Computed values

transition-state theory on optB88-vdW//r2SCAN+rVV10 predicts that the reaction N-H* + NiCp2 → N-Ni(C5H5)* + CpH (NiCp2 = bis(cyclopentadienyl)nickel) on NH2/NH-terminated amorphous Si3N4 (4.3 NH2/nm², 4.3 NH/nm²) (surface cell area 1.16 nm², p = 10 Pa) (remark: r2SCAN+rVV10 missed its lab check on sticking probabilities; a lower path may exist; a spin crossing wasn't calculated; its edge-sharing tetrahedra may be unusually reactive; one patch of a glass that a learned potential made; the slab has a lower form) has a log₁₀ of the net reaction rate per surface site (s⁻¹) at 150 °C, side reactions ignored of -5.9, a log₁₀ of the net reaction rate per surface site (s⁻¹) at 250 °C, side reactions ignored of -5.2, a log₁₀ of the net reaction rate per surface site (s⁻¹) at 350 °C, side reactions ignored of -4.7 and a log₁₀ of the net reaction rate per surface site (s⁻¹) at 450 °C, side reactions ignored of -4.3.
transition-state theory on r2SCAN+rVV10 gives the reaction O-H* + TiBr4 → O-TiBr3* + HBr at a full inhibitor layer of (dimethylamino)trimethylsilane (bound by SiMe3(NMe2) + H* → SiC3H9* + C2H7N; 2.8 per nm²) on amorphous SiO2 surface bearing 4.1 OH groups per nm² (surface cell area 1.45 nm², p = 10 Pa) (remark: not checked against measurements; one patch of a glass that a learned potential made; the slab has a lower form; with estimated vibrations) a log₁₀ of the net reaction rate per surface site (s⁻¹) at 250 °C, side reactions ignored of -16.7, a log₁₀ of the net reaction rate per surface site (s⁻¹) at 400 °C, side reactions ignored of -13.2 and a log₁₀ of the net reaction rate per surface site (s⁻¹) at 550 °C, side reactions ignored of -10.9.
transition-state theory on r2SCAN+rVV10 gives the reaction [C6H6N]* + HfCl4 → Cl* + [C6H6N]HfCl3* at a full inhibitor layer of aniline (bound by aniline → C6H6N* + ½ H2; 2.7 per nm²) on clean (110) facet of W (surface cell area 1.48 nm², p = 10 Pa) (remark: not checked against measurements; from a constrained structure, not a true saddle; the product can fall back, so it assumes a further step that takes 1 s; with estimated vibrations) a log₁₀ of the net reaction rate per surface site (s⁻¹) at 150 °C, side reactions ignored of 0.8, a log₁₀ of the net reaction rate per surface site (s⁻¹) at 250 °C, side reactions ignored of -2.1 and a log₁₀ of the net reaction rate per surface site (s⁻¹) at 350 °C, side reactions ignored of -3.9.
transition-state theory on r2SCAN+rVV10 gives the reaction [C8H17S]* + HfCp(NMe2)3 → NMe2* + [C8H17S]Hf(C5H5)(NMe2)2 (HfCp(NMe2)3 = (cyclopentadienyl)tris(dimethylamido)hafnium) at a full inhibitor layer of 1-octanethiol (bound by OctSH → C8H17S* + ½ H2; 5.7 per nm²), less one molecule per cell, on clean (0001) facet of Ru (surface cell area 1.57 nm², p = 10 Pa) (remark: not checked against measurements; from a constrained structure, not a true saddle; the final products' energy is unknown; the reference layer relaxed to a lower form; with estimated vibrations) a log₁₀ of the net reaction rate per surface site (s⁻¹) at 150 °C, side reactions ignored of -65.3, a log₁₀ of the net reaction rate per surface site (s⁻¹) at 250 °C, side reactions ignored of -54.1 and a log₁₀ of the net reaction rate per surface site (s⁻¹) at 350 °C, side reactions ignored of -46.5.
transition-state theory on r2SCAN+rVV10 gives the reaction O-H* + ZrCl4 → O-ZrCl3* + HCl at a full inhibitor layer of butanethiol (bound by BuSH + OH* → C4H9S* + H2O; 3.3 per nm²), less one molecule per cell, on amorphous HfO2 surface bearing 6.7 OH groups per nm² (surface cell area 1.19 nm², p = 10 Pa) (remark: not checked against measurements; an unconfirmed saddle; one patch of a glass that a learned potential made; the separated products may be too high; with estimated vibrations) a log₁₀ of the net reaction rate per surface site (s⁻¹) at 150 °C, side reactions ignored of 1.0, a log₁₀ of the net reaction rate per surface site (s⁻¹) at 250 °C, side reactions ignored of 3.5 and a log₁₀ of the net reaction rate per surface site (s⁻¹) at 350 °C, side reactions ignored of 3.7.
transition-state theory on rev-vdW-DF2//r2SCAN+rVV10 gives the reaction HfCp(NMe2)3 → Hf(C5H5)(NMe2)2* + NMe2* (HfCp(NMe2)3 = (cyclopentadienyl)tris(dimethylamido)hafnium) at a full inhibitor layer of thiophene (bound by thiophene → C4H3S* + ½ H2; 4.7 per nm²) on bare Cu(111) (1.48 nm² cell, gas at 10 Pa) (remark: not checked against measurements; from a constrained structure, not a true saddle; the final products' energy is unknown; the inhibitors move aside, over an unknown barrier; with estimated vibrations) a log₁₀ of the net reaction rate per surface site (s⁻¹) at 150 °C, side reactions ignored of -43.2, a log₁₀ of the net reaction rate per surface site (s⁻¹) at 250 °C, side reactions ignored of -36.0 and a log₁₀ of the net reaction rate per surface site (s⁻¹) at 350 °C, side reactions ignored of -31.1.
transition-state theory on rev-vdW-DF2//r2SCAN+rVV10 predicts that the reaction O-[C3H9Si]* + Hf(NMe2)4 → O-Hf(NMe2)3* + [C3H9Si]NMe2 (Hf(NMe2)4 = tetrakis(dimethylamido)hafnium) at a full inhibitor layer of (dimethylamino)trimethylsilane (bound by SiMe3(NMe2) + H* → SiC3H9* + C2H7N; 2.3 per nm²), less one molecule per cell, on hydroxylated rutile SnO2(110) surface, terminal OH density 4.7 nm⁻² and bridging OH density 4.7 nm⁻² (surface cell area 1.29 nm², p = 10 Pa) (remark: not checked against measurements; from a constrained structure, not a true saddle; other bonds change too; sensitive to the slab's thickness; with estimated vibrations) has a log₁₀ of the net reaction rate per surface site (s⁻¹) at 150 °C, side reactions ignored of -30.4, a log₁₀ of the net reaction rate per surface site (s⁻¹) at 250 °C, side reactions ignored of -25.6 and a log₁₀ of the net reaction rate per surface site (s⁻¹) at 350 °C, side reactions ignored of -22.3.
transition-state theory on ωB97M-V//r2SCAN+rVV10 predicts that the reaction [C8H17O3P]H* + MoO2Cl2 → [C8H17O3P]MoO2Cl* + HCl at a full inhibitor layer of octylphosphonic acid (bound by OctPO3H2 → OctPO3H2*; 4.5 per nm²) on amorphous Al2O3 surface bearing 7.2 OH groups per nm² (surface cell area 1.11 nm², p = 10 Pa) (remark: not checked against measurements; a chelated product may be lower; from a constrained structure, not a true saddle; one patch of a glass that a learned potential made; the constraint may raise the top; the products lie above the transition state; the reference layer relaxed to a lower form; the slab has a lower form; with estimated vibrations) has a log₁₀ of the net reaction rate per surface site (s⁻¹) at 250 °C, side reactions ignored of -8.4, a log₁₀ of the net reaction rate per surface site (s⁻¹) at 400 °C, side reactions ignored of -6.5 and a log₁₀ of the net reaction rate per surface site (s⁻¹) at 550 °C, side reactions ignored of -5.3.
transition-state theory on HSE06-D3(BJ)//r2SCAN+rVV10 predicts that the reaction O-H* + Hf(MeCp)2Me(OMe) → O-Hf(MeCp)2(OMe)* + CH4 (Hf(MeCp)2Me(OMe) = methoxo(methyl)bis(methylcyclopentadienyl)hafnium) on 4H-SiC(0001) with 1 ML of OH (one atop each surface Si) (surface cell area 0.98 nm², p = 10 Pa) (remark: r2SCAN+rVV10 missed its lab check on sticking probabilities; on the hexagonally stacked one of this polytype's two terraces; the saddle may be that of another motion) has a log₁₀ of the net reaction rate per surface site (s⁻¹) at 150 °C, side reactions ignored of -10.4, a log₁₀ of the net reaction rate per surface site (s⁻¹) at 250 °C, side reactions ignored of -9.3, a log₁₀ of the net reaction rate per surface site (s⁻¹) at 350 °C, side reactions ignored of -8.5 and a log₁₀ of the net reaction rate per surface site (s⁻¹) at 450 °C, side reactions ignored of -7.9.
transition-state theory on optB88-vdW//r2SCAN+rVV10 gives the reaction MoOCl4 → MoOCl3* + Cl* (opening one of the surface's Si-Si bonds) on H–Si(110) (every top-layer Si singly H-terminated) (surface cell area 1.25 nm², p = 10 Pa) (remark: r2SCAN+rVV10 missed its lab check on sticking probabilities; a higher saddle may lie on the way; a spin crossing wasn't calculated; a structure isn't fully relaxed; an approximate top, which may be no true saddle; an electron probably moves on adsorption; its electronic state is in doubt; the path runs on past a lower product; the product can fall back, so it assumes a further step that takes 1 s) a log₁₀ of the net reaction rate per surface site (s⁻¹) at 150 °C, side reactions ignored of -17.4, a log₁₀ of the net reaction rate per surface site (s⁻¹) at 250 °C, side reactions ignored of -16.5, a log₁₀ of the net reaction rate per surface site (s⁻¹) at 350 °C, side reactions ignored of -15.9 and a log₁₀ of the net reaction rate per surface site (s⁻¹) at 450 °C, side reactions ignored of -15.4.
transition-state theory on rev-vdW-DF2//r2SCAN+rVV10 gives the reaction Ru(tmm)(CO)3 → C7H5O3Ru* + H* (by C-H scission, and then H2O leaves to the gas; Ru(tmm)(CO)3 = tricarbonyl(trimethylenemethane)ruthenium) at a full inhibitor layer of butylphosphonic acid (bound by BuPO3H2 → PC4H10O3* + H*; 2.8 per nm²), less one molecule per cell, on wurtzite-type CoO(0001) surface with a bridging OH coverage of 5.7 nm⁻² (model of the native oxide of Co) (surface cell area 1.40 nm², p = 10 Pa) (remark: not checked against measurements; from a constrained structure, not a true saddle; the highest top is that of the by-product's leaving; the true top may be higher; this method nearly closes the oxide's gap; with estimated vibrations) a log₁₀ of the net reaction rate per surface site (s⁻¹) at 150 °C, side reactions ignored of -14.5, a log₁₀ of the net reaction rate per surface site (s⁻¹) at 250 °C, side reactions ignored of -12.0 and a log₁₀ of the net reaction rate per surface site (s⁻¹) at 350 °C, side reactions ignored of -10.2.
transition-state theory on r2SCAN+rVV10 predicts that the reaction Mo(CO)6 → Mo(CO)5* + CO* at a full inhibitor layer of trichloro(propyl)silane (bound by Si(nPr)Cl3 → SiC3H7Cl2* + Cl*; 1.7 per nm²), less one molecule per cell, on bare TiN(100) (1.78 nm² cell, gas at 10 Pa) (remark: not checked against measurements; its electronic state is in doubt; the product can fall back, so it assumes a further step that takes 1 s; with estimated vibrations) has a log₁₀ of the net reaction rate per surface site (s⁻¹) at 150 °C, side reactions ignored of -8.2, a log₁₀ of the net reaction rate per surface site (s⁻¹) at 250 °C, side reactions ignored of -8.9 and a log₁₀ of the net reaction rate per surface site (s⁻¹) at 350 °C, side reactions ignored of -10.0.
transition-state theory on r2SCAN+rVV10 gives the reaction [C3H4F3S]* + MoO2Cl2 → Cl* + [C3H4F3S]MoO2Cl* at a full inhibitor layer of CF3C2H4SH (bound by CF3C2H4SH → C3H4SF3* + ½ H2; 5.9 per nm²), less one molecule per cell, on clean (110) facet of Mo (surface cell area 1.54 nm², p = 10 Pa) (remark: not checked against measurements; from a constrained structure, not a true saddle; the reference layer relaxed to a lower form; the separated products may be too high; the top may be a constrained point on the way into the layer; with estimated vibrations) a log₁₀ of the net reaction rate per surface site (s⁻¹) at 250 °C, side reactions ignored of -6.5, a log₁₀ of the net reaction rate per surface site (s⁻¹) at 400 °C, side reactions ignored of -5.1 and a log₁₀ of the net reaction rate per surface site (s⁻¹) at 550 °C, side reactions ignored of -4.2.
transition-state theory on rev-vdW-DF2//r2SCAN+rVV10 gives the reaction Ru(EtCp)2 → C14H17Ru* + H* (by C-H scission; Ru(EtCp)2 = bis(ethylcyclopentadienyl)ruthenium) at a full inhibitor layer of acetylacetone (enol) (bound by Hacac + OH* → C5H7O2* + H2O; 2.5 per nm²), less one molecule per cell, on Ru(0001) surface covered by disordered RuO2 with 3.8 OH/nm² (Ru native-oxide model) (surface cell area 1.57 nm², p = 10 Pa) (remark: not checked against measurements; its electronic state is in doubt; one patch of a glass that a learned potential made; the product can fall back, so it assumes a further step that takes 1 s; with estimated vibrations) a log₁₀ of the net reaction rate per surface site (s⁻¹) at 150 °C, side reactions ignored of -14.2, a log₁₀ of the net reaction rate per surface site (s⁻¹) at 250 °C, side reactions ignored of -14.2 and a log₁₀ of the net reaction rate per surface site (s⁻¹) at 350 °C, side reactions ignored of -14.3.
transition-state theory on rev-vdW-DF2//r2SCAN+rVV10 predicts that the reaction O-H* + HfCl4 → O-HfCl3* + HCl on Si0.5Ge0.5(100) with Si-OH and Ge-H on every dimer, zigzagging between the two sides of the row (surface cell area 1.22 nm², p = 10 Pa) (remark: this method missed its lab check on sticking probabilities; one random arrangement of the alloy) has a log₁₀ of the net reaction rate per surface site (s⁻¹) at 150 °C, side reactions ignored of 4.1, a log₁₀ of the net reaction rate per surface site (s⁻¹) at 250 °C, side reactions ignored of 3.6, a log₁₀ of the net reaction rate per surface site (s⁻¹) at 350 °C, side reactions ignored of 3.0 and a log₁₀ of the net reaction rate per surface site (s⁻¹) at 450 °C, side reactions ignored of 2.6.
transition-state theory on r2SCAN+rVV10 gives the reaction MoO(OH)(acac)2* + H2 → MoHO(OH)(acac)* + Hacac on AlN(0001), with NH2 on three in four of the top Al atoms and NH3 on the rest, carrying the product of N-H* + MoO2(acac)2 → N-MoO(OH)(acac)2* (surface cell area 1.00 nm², p = 10 Pa) (remark: not checked against measurements; an unconfirmed saddle; the adsorbed and transition states count from slightly different forms of the surface; the polar slab has an unscreened field; the precursor's own reaction is doubtful; the saddle covers only part of the step; with estimated vibrations) a log₁₀ of the net reaction rate per surface site (s⁻¹) at 150 °C, side reactions ignored of -8.1, a log₁₀ of the net reaction rate per surface site (s⁻¹) at 250 °C, side reactions ignored of -5.8, a log₁₀ of the net reaction rate per surface site (s⁻¹) at 350 °C, side reactions ignored of -4.2 and a log₁₀ of the net reaction rate per surface site (s⁻¹) at 450 °C, side reactions ignored of -3.0.